Simulation summary

1. C6H10GdN3O11P2 (space group C2/c): r2SCAN+rVV10 mean atoms-in-molecules (AIM) charge on Gd 2.34 e, mean atoms-in-molecules (AIM) charge on C 0.52 e, mean atoms-in-molecules (AIM) charge on P 3.68 e, mean atoms-in-molecules (AIM) charge on O -1.21 e, mean atoms-in-molecules (AIM) charge on N -0.57 e, mean atoms-in-molecules (AIM) charge on H 0.22 e
2. K3NaTl2I6 (space group C2/m): r2SCAN+rVV10 mean atoms-in-molecules (AIM) charge on K 0.82 e, mean atoms-in-molecules (AIM) charge on Na 0.88 e, mean atoms-in-molecules (AIM) charge on Tl 0.59 e, mean atoms-in-molecules (AIM) charge on I -0.75 e
3. Fe-Ni-Pt compound FeNi2Pt6 (space group #136): DFT (r2SCAN) mean atoms-in-molecules (AIM) charge on Fe 0.99 e, mean atoms-in-molecules (AIM) charge on Ni 0.44 e, mean atoms-in-molecules (AIM) charge on Pt -0.31 e
4. CaIrF5 (calcium iridium fluoride) (space group #15): DFT (r2SCAN) mean atoms-in-molecules (AIM) charge on Ca 1.71 e, mean atoms-in-molecules (AIM) charge on Ir 1.78 e, mean atoms-in-molecules (AIM) charge on F -0.70 e
5. LiZn(CO3)(OH) (space group #31): DFT (r2SCAN) mean atoms-in-molecules (AIM) charge on Li 0.90 e, mean atoms-in-molecules (AIM) charge on Zn 1.37 e, mean atoms-in-molecules (AIM) charge on H 0.63 e, mean atoms-in-molecules (AIM) charge on C 2.36 e, mean atoms-in-molecules (AIM) charge on O -1.31 e
6. LiTl3Zr2Se6 (space group C2/m): r2SCAN+rVV10 mean atoms-in-molecules (AIM) charge on Li 0.90 e, mean atoms-in-molecules (AIM) charge on Tl 0.57 e, mean atoms-in-molecules (AIM) charge on Zr 2.04 e, mean atoms-in-molecules (AIM) charge on Se -1.12 e
7. BaAu2BiAs (barium gold bismuth arsenide) (space group #11): r2SCAN+rVV10 mean atoms-in-molecules (AIM) charge on Ba 1.36 e, mean atoms-in-molecules (AIM) charge on Au -0.56 e, mean atoms-in-molecules (AIM) charge on Bi 0.03 e, mean atoms-in-molecules (AIM) charge on As -0.27 e
8. Sr4InP (strontium indium phosphide) (space group #123): DFT (r2SCAN) mean atoms-in-molecules (AIM) charge on Sr 1.27 e, mean atoms-in-molecules (AIM) charge on In -2.82 e, mean atoms-in-molecules (AIM) charge on P -2.28 e
9. Sc-Ni-Ru-Al compound ScNiRuAl (space group #216): DFT (r2SCAN) mean atoms-in-molecules (AIM) charge on Sc 1.51 e, mean atoms-in-molecules (AIM) charge on Ni -1.04 e, mean atoms-in-molecules (AIM) charge on Ru -1.99 e, mean atoms-in-molecules (AIM) charge on Al 1.52 e
10. YbMgGe (space group Pnma): DFT (r2SCAN) mean atoms-in-molecules (AIM) charge on Yb 1.28 e, mean atoms-in-molecules (AIM) charge on Mg 1.46 e, mean atoms-in-molecules (AIM) charge on Ge -2.74 e
11. Zr-Nb compound Zr5Nb (space group #65): DFT (r2SCAN) mean atoms-in-molecules (AIM) charge on Zr 0.23 e, mean atoms-in-molecules (AIM) charge on Nb -1.13 e
12. BaMg5As4 (barium magnesium arsenide) (space group #164): DFT (r2SCAN) mean atoms-in-molecules (AIM) charge on Ba 1.33 e, mean atoms-in-molecules (AIM) charge on Mg 1.60 e, mean atoms-in-molecules (AIM) charge on As -2.34 e
13. CaBe2Ge2 (calcium beryllium germanide) (space group #129): DFT (r2SCAN) mean atoms-in-molecules (AIM) charge on Ca 1.38 e, mean atoms-in-molecules (AIM) charge on Be 1.39 e, mean atoms-in-molecules (AIM) charge on Ge -2.08 e
14. TaNi5Zn4 (space group P4/mmm): DFT (r2SCAN) mean atoms-in-molecules (AIM) charge on Ta 0.87 e, mean atoms-in-molecules (AIM) charge on Ni -0.35 e, mean atoms-in-molecules (AIM) charge on Zn 0.22 e
15. TiSn6F16 (titanium tin fluoride) (space group #15): r2SCAN+rVV10 mean atoms-in-molecules (AIM) charge on Ti 2.53 e, mean atoms-in-molecules (AIM) charge on Sn 1.63 e, mean atoms-in-molecules (AIM) charge on F -0.77 e
16. Sr-Pt-In compound Sr2PtIn6 (space group #164): DFT (r2SCAN) mean atoms-in-molecules (AIM) charge on Sr 1.33 e, mean atoms-in-molecules (AIM) charge on Pt -1.29 e, mean atoms-in-molecules (AIM) charge on In -0.23 e
17. Tl3Cu4USe6 (space group P21/c): DFT (r2SCAN) mean atoms-in-molecules (AIM) charge on Tl 0.57 e, mean atoms-in-molecules (AIM) charge on Cu 0.36 e, mean atoms-in-molecules (AIM) charge on U 1.94 e, mean atoms-in-molecules (AIM) charge on Se -0.85 e
18. BaCa4Co2N4 (barium calcium cobalt nitride) (space group #130): DFT (r2SCAN) mean atoms-in-molecules (AIM) charge on Ba 1.30 e, mean atoms-in-molecules (AIM) charge on Ca 1.43 e, mean atoms-in-molecules (AIM) charge on Co 0.05 e, mean atoms-in-molecules (AIM) charge on N -1.78 e
19. Cs-Rb-Sc-Bi compound Cs2RbScBi2 (space group #72): r2SCAN+rVV10 mean atoms-in-molecules (AIM) charge on Cs 0.69 e, mean atoms-in-molecules (AIM) charge on Rb 0.69 e, mean atoms-in-molecules (AIM) charge on Sc 1.51 e, mean atoms-in-molecules (AIM) charge on Bi -1.79 e
20. Ba2Sc2Mg15 (space group R-3m): DFT (r2SCAN) mean atoms-in-molecules (AIM) charge on Ba 1.06 e, mean atoms-in-molecules (AIM) charge on Sc 0.70 e
21. (NH4)2BeF4 (space group #62): r2SCAN+rVV10 mean atoms-in-molecules (AIM) charge on N -1.18 e, mean atoms-in-molecules (AIM) charge on H 0.51 e, mean atoms-in-molecules (AIM) charge on Be 1.78 e, mean atoms-in-molecules (AIM) charge on F -0.88 e
22. Ba3Gd2MoO9 (barium gadolinium molybdenum oxide) (space group #15): DFT (r2SCAN) mean atoms-in-molecules (AIM) charge on Ba 1.58 e, mean atoms-in-molecules (AIM) charge on Gd 2.09 e, mean atoms-in-molecules (AIM) charge on Mo 2.87 e, mean atoms-in-molecules (AIM) charge on O -1.31 e
23. Hf-Ti-In compound HfTi6In5 (space group #71): DFT (r2SCAN) mean atoms-in-molecules (AIM) charge on Hf 0.31 e, mean atoms-in-molecules (AIM) charge on Ti 0.77 e, mean atoms-in-molecules (AIM) charge on In -0.99 e
24. Mn-Ni compound MnNi2 (space group #141): DFT (r2SCAN) mean atoms-in-molecules (AIM) charge on Mn 0.61 e, mean atoms-in-molecules (AIM) charge on Ni -0.30 e
25. La-Ag-Au compound LaAg4Au (space group #216): DFT (r2SCAN) mean atoms-in-molecules (AIM) charge on La 1.57 e, mean atoms-in-molecules (AIM) charge on Ag -0.21 e, mean atoms-in-molecules (AIM) charge on Au -0.74 e
26. Pd-Cu-Ag compound Pd2Cu5Ag (space group #139): DFT (r2SCAN) mean atoms-in-molecules (AIM) charge on Pd -0.36 e, mean atoms-in-molecules (AIM) charge on Cu 0.15 e, mean atoms-in-molecules (AIM) charge on Ag -0.04 e
27. Fr2PuO5 (francium plutonium oxide) (space group #123): r2SCAN+U mean atoms-in-molecules (AIM) charge on Fr 0.92 e, mean atoms-in-molecules (AIM) charge on Pu 2.76 e, mean atoms-in-molecules (AIM) charge on O -0.92 e
28. Fe (space group #194): DFT (r2SCAN) mean atoms-in-molecules (AIM) charge on Fe 0.00 e
29. La-Ni-Cu-Ga compound LaNiCuGa2 (space group #129): DFT (r2SCAN) mean atoms-in-molecules (AIM) charge on La 1.53 e, mean atoms-in-molecules (AIM) charge on Ni -0.71 e, mean atoms-in-molecules (AIM) charge on Cu -0.42 e, mean atoms-in-molecules (AIM) charge on Ga -0.20 e
30. La6ScZn2 (space group C2/m): DFT (r2SCAN) mean atoms-in-molecules (AIM) charge on La 0.32 e, mean atoms-in-molecules (AIM) charge on Sc 1.07 e, mean atoms-in-molecules (AIM) charge on Zn -1.49 e
31. Tl3La2MnS6 (thallium lanthanum manganese sulfide) (space group #12): r2SCAN+rVV10 mean atoms-in-molecules (AIM) charge on Tl 0.58 e, mean atoms-in-molecules (AIM) charge on La 1.90 e, mean atoms-in-molecules (AIM) charge on Mn 1.34 e, mean atoms-in-molecules (AIM) charge on S -1.15 e
32. TiTaTe4 (titanium tantalum telluride) (space group #164): r2SCAN+rVV10 mean atoms-in-molecules (AIM) charge on Ti 1.47 e, mean atoms-in-molecules (AIM) charge on Ta 1.32 e, mean atoms-in-molecules (AIM) charge on Te -0.70 e